Calculated properties

crystal & system & functional & remark & HOMO energy relative to the polar Pca2_1 film, anion-aligned [eV] & CBM position referenced to the CBM of the polar Pca21 film, using anion alignment [eV] \\
\hline
HfO$_2$ in the orthorhombic Pbcn structure with 3.12% Mg on the cation sublattice and 1.56% charge-compensating vacancies on the O sublattice & Hf$_{31}$MgO$_{63}$ SQS supercell, one configuration, matched to the polar phase's (001) plane at -2% biaxial strain, own lowest-energy orientation & HSE06 on r2SCAN+rVV10 geometries & not checked against measurements & -0.35 & -0.22 \\